Simulation summary

- monoclinic Ga2O3, O site, CN = 3, incl. 2 Ga_oct: PBEsol on-site force constant of O along the softest direction 5.6 eV/Å², on-site force constant of O along the intermediate principal axis 13.9 eV/Å², on-site spring constant k_max of oxygen in the direction of greatest stiffness 25.0 eV/Å²
- BN (F-43m), interstitial O, charge +1, 1 unpaired electron: r²SCAN on-site force constant of O along the softest direction 11.3 eV/Å², on-site force constant of O along the intermediate principal axis 34.2 eV/Å², on-site spring constant k_max of oxygen in the direction of greatest stiffness 77.8 eV/Å²
- beta-SiC, O_C, net charge +2 e: HSE06 on-site IFC of O (isotropic) 9.0 eV/Å²
- wurtzite GaN (P63mc), interstitial O, charge +1, 1 unpaired electron: HSE06 (remark: from a small supercell, whose images affect the defect strongly) on-site force constant of O along the softest direction 3.0 eV/Å², on-site force constant of O along the intermediate principal axis 15.6 eV/Å², on-site spring constant k_max of oxygen in the direction of greatest stiffness 47.3 eV/Å²
- wurtzite AlN, O_i, q = +1, 1 unpaired spin: r²SCAN on-site force constant of O along the softest direction 3.6 eV/Å², on-site force constant of O along the intermediate principal axis 21.8 eV/Å², on-site spring constant k_max of oxygen in the direction of greatest stiffness 40.6 eV/Å²
- zinc-blende InP (F-43m), O on P's site, neutral, 1 unpaired electron: HSE06 on-site force constant of O along the softest direction 4.1 eV/Å², on-site force constant of O along the intermediate principal axis 4.1 eV/Å², on-site spring constant k_max of oxygen in the direction of greatest stiffness 4.5 eV/Å²
- diamond (C), O_C, net charge -2 e: PBEsol (remark: from a small supercell, whose images affect the defect strongly) on-site force constant of O along the softest direction 9.4 eV/Å², on-site force constant of O along the intermediate principal axis 27.0 eV/Å², on-site spring constant k_max of oxygen in the direction of greatest stiffness 51.1 eV/Å²
- cubic GaAs, O_i, uncharged: r²SCAN (remark: rough, as an atom is too loosely held to be harmonic; its structure depends on the supercell's size) on-site force constant of O along the softest direction 0.4 eV/Å², on-site force constant of O along the intermediate principal axis 6.3 eV/Å², on-site spring constant k_max of oxygen in the direction of greatest stiffness 39.7 eV/Å²
- cubic AlSb, O_Sb, q = -1, O displaced from the lattice site after relaxation: PBEsol on-site force constant of O along the softest direction 3.3 eV/Å², on-site force constant of O along the intermediate principal axis 8.1 eV/Å², on-site spring constant k_max of oxygen in the direction of greatest stiffness 14.1 eV/Å²
- β-Si3N4, O_i, net charge -2 e: PBEsol on-site force constant of O along the softest direction 8.4 eV/Å², on-site force constant of O along the intermediate principal axis 18.4 eV/Å², on-site spring constant k_max of oxygen in the direction of greatest stiffness 22.4 eV/Å²